Calculated properties

OsAl [Pm-3m], dissolved Ag, rich limits set by the pure elements or spontaneous vacancies, ignoring other compounds by PBEsol on r2SCAN geometries (remark: the same calculation in r2SCAN missed its lab check; this route is in doubt) → Q (V_Os mechanism, equilibrium, Os-rich, from the most stable site) 4.31 eV, Os-rich equilibrium activation enthalpy of diffusion via V_Al, with its most stable site as the zero of energy 7.17 eV, Al-rich equilibrium activation enthalpy of diffusion via V_Os, with its most stable site as the zero of energy 3.60 eV, Q (V_Al mechanism, equilibrium, Al-rich, from the most stable site) 9.29 eV